compound; symmetry; case; functional; remark; result
GaBNP; -; neutral gallium-on-boron antisite (Ga_B) in a sheet, 32-atom cell, from the pure elements; PBEsol+D3; doubtful: it includes the strain energy of another functional's geometry; formation enthalpy 1.57 eV
B4AlSbP2As2; Imm2; -; r2SCAN meta-GGA; -; mean separation ⟨d⟩ between antimony and its 2 closest neighbors 2.391 angstrom
Y3Bi2S (yttrium bismuth sulfide); P-3m1; -; HSE06 hybrid DFT; -; near-Fermi-level density of states (DOS, window half-width ≈ 0.2 eV) 0.270 states/eV per atom
NbPd2Al intermetallic; P4/mmm; substitutional germanium on the aluminum site (Ge_Al), 1 in 8; DFT (PBEsol); doubtful: the average over energy may be far from the value at the Fermi level itself, and can even change the other way; near-Fermi-level density of states (DOS, window half-width ≈ 0.4 eV) 0.620 states/eV per atom